At the PET-MAD-S 1.6+D3(BJ) (machine-learned potential) level, Cd₃Zn₃Se₅Te (Cm) shows a bulk elastic modulus of 53 GPa.
At the PBEsol level, a (112̄0) slab of LaZrPd₂Sb₂ (~9 Å thick, indexed on the ordered crystal's axes, outermost La replaced by Lu) shows a work function of 4.2 eV.
According to HSE06, Ta₄AgAu (P1) has a density of states N(E) averaged over approximately EF ± 0.4 eV of 0.627 states/eV per atom.
According to HSE06, ε-FeSi (P213) has a calculated energy gap of 1.5 eV. Experimentally, it has a band gap of 0.04 eV (approximate, correlated semiconductor, low-temperature gap).
At the r2SCAN+rVV10 level, PdNi₅ (101̄0) (P3̄m1) (8.8 Å thick layer) shows a density of states N(E) averaged over approximately EF ± 0.2 eV of 0.954 states/eV per atom, a spin polarization P close to the Fermi level of -69.10 % and a highest spin magnetic moment among all atomic sites of 1.015 μ_B.
According to HSE06, ordered MgGe₀.₅Si₀.₅N₂ (110) (Pmn2₁) (8.4 Å thick layer) has a calculated energy gap of 3.0 eV.
At the PBEsol level, rhombohedral silver fulminate (AgNCO) shows an a-axis lattice constant of 15.64 angstrom and a unit cell dimension c of 5.677 angstrom. In experiments on it, a = 15.427, c = 5.726 Å (trigonal, single crystal, X-ray diffraction).
At the optPBE-vdW level, iron replacing gallium in TlSe-type In₀.₅Ga₀.₅Te (1 out of 8) (remark: doubtful: the moment doesn't fit the electron count, so bands are partly filled on this k-mesh) shows a net μ_spin per cell of 4.781 μ_B and a highest spin magnetic moment among all atomic sites of 3.314 μ_B.
According to LDA, CrPd₅P (P4/mmm) has a density of states N(E) averaged over approximately EF ± 0.4 eV of 0.700 states/eV per atom, a spin polarization P close to the Fermi level of 73.61 % and a highest spin magnetic moment among all atomic sites of 3.042 μ_B.
According to HSE06+D3(BJ), arsenic replacing selenium (site 3 of 7) in ordered NbWSe₃.₅Te₀.₅ (P1) (1 out of 14) (remark: doubtful: the cells may differ in a second way, such as a distortion that only some of them made, so their differences needn't come from the stated change) has a density of states N(E) averaged over approximately EF ± 0.4 eV of 0.300 states/eV per atom.
According to HSE06, La2PdRh (Pm) has a calculated energy gap of 0.0 eV.
According to PBEsol, PbSn₂S₃ (112̄0) (P3̄m1) (6.1 Å thick layer) has a mean NN distance of 2.703 angstrom, a geometric slab thickness excluding atomic radii of 3.945 angstrom and a shortest interatomic contact of 2.615 angstrom.
According to r2SCAN, tin replacing bismuth in Bi₂O₂Te (I4/mmm) (1 out of 10) has a substitution energy of 0.2 eV.
According to HISS+SOC, RhSbO₄ (I4₁md) has a calculated energy gap of 3.1 eV.
At the r2SCAN level, the (100) surface of YCo2Ge2 (P4/nmm) (6.0 Å film) shows a calculated energy gap of 0.0 eV.
At the PBEsol level, a neutral O vacancy (next to 4 La) in La3Y2LuO9 (P3m1) (45-atom cell, from the pure elements) shows an energy of formation of 6.5 eV.
At the HSE06 level, In₆GaSn₂ (001) (C2/m) (10.1 Å thick layer) (remark: doubtful) shows a work function of 3.8 eV.
According to r2SCAN+D3(BJ), germanium replacing bismuth in SrBi₂O₄ (R3̄m) (1 out of 8) has a substitution energy of -1.3 eV.
According to PBEsol, BaAgF₆ (C2/m) has a bulk elastic modulus of 47 GPa.
At the r2SCAN level, Sr₂SH₂ (P3̄m1) shows a Voigt–Reuss–Hill shear modulus of 29.45 GPa, a modulus of elasticity (Hill average) of 72.06 GPa, a C11 of 78.80 GPa, a C12 of 21.91 GPa, a C13 of 27.14 GPa and a C33 of 81.35 GPa.
At the r2SCAN level, lithium replacing palladium in YPdZnGe₂ (I4̄m2) (1 out of 5) shows an a-axis lattice constant of 4.092 angstrom, a unit cell dimension c of 10.74 angstrom, a mean distance between the dopant and its 4 nearest neighbours of 2.493 angstrom and a relative change in volume per atom of 0.040 %.
At the HISS+SOC level, ordered Mg₀.₅Cd₀.₅S (110) (Pmc2₁) (14.1 Å thick layer) shows an electron affinity χ of 3.5 eV.
According to HSE06, Ti₂Au₂C (R3̄m) has a density of states N(E) averaged over approximately EF ± 0.2 eV of 0.304 states/eV per atom.
At the PBEsol level, the (010) surface of Hf2TiC2 (C2/m) (9.2 Å film) shows a density of states N(E) averaged over approximately EF ± 0.2 eV of 0.404 states/eV per atom.
According to HSE06, CsAgF3 (C2/m) (remark: doubtful: the cells may be in different spin or electronic states, so their differences needn't come from the stated change) has a density of states N(E) averaged over approximately EF ± 0.4 eV of 0.158 states/eV per atom.
According to r2SCAN, SrMo₈C₉ (R3m) (two dopants in close proximity) has an a-axis lattice constant of 8.991 angstrom, a unit cell dimension c of 17.04 angstrom and a closest separation of the Sr atom pair of 2.689 angstrom.
At the r2SCAN level, nickel replacing tungsten (6-fold site) in W₂As₃ (C2/m) (1 out of 12) shows a density of states N(E) averaged over approximately EF ± 0.4 eV of 0.363 states/eV per atom.
According to PBEsol, Ge substituting for N (site 5 of 6) in BaN6 (P21/m) (1 in 48) has a substitution energy of 4.2 eV.
According to r2SCAN, germanium replacing nickel in NiB (Cmcm) (1 out of 12) has a substitution energy of 4.3 eV.
At the PBEsol level, the neutral copper vacancy in SrMg₃Cu (P2₁/m) (60-atom supercell, referenced to the pure elements) shows an energy of formation of 0.4 eV.
At the HSE06 level, Sc₂InN (101̄0) (P6₃/mmc) (11.2 Å thick layer) shows a density of states N(E) averaged over approximately EF ± 0.2 eV of 0.456 states/eV per atom.
At the r2SCAN level, Nb₄V₂Mo₃ (101̄0) (P3̄m1) (7.8 Å thick layer) shows a work function of 3.8 eV.